{"formula": "surface step NiCl2* → NiCl* + Cl* on the Ni termination of δ-Ni2Si(100) (cell axes b < a < c) covered beforehand with 3.8 N(CH3)2 per nm²", "case": "1.05 nm² cell", "xc": "rev-vdW-DF2", "remark": "the surface itself rearranges; the layer rearranges into a higher form than its reference, and a lower one may exist", "breaking Ni-Cl bond distance at the TS [Å]": 2.75, "ν‡ (magnitude of the imaginary frequency, fixed slab) [cm⁻¹]": 37, "net QTAIM charge on the adsorbate in the transition state [e]": -1.00, "zero-point energy correction to the forward activation energy [eV]": -0.01}
{"formula": "the reaction NiCl2* + H* → NiCl* + HCl* on Ni(111)", "xc": "rev-vdW-DF2", "remark": "the saddle is only one stage's, and another may be higher; DFT didn't follow the whole path", "breaking Ni-Cl bond distance at the TS [Å]": 3.53, "r(Cl···H) of the newly forming bond in the transition structure [Å]": 1.30, "ν‡ (magnitude of the imaginary frequency, fixed slab) [cm⁻¹]": 53, "net QTAIM charge on the adsorbate in the transition state [e]": -0.23, "zero-point energy correction to the forward activation energy [eV]": -0.02}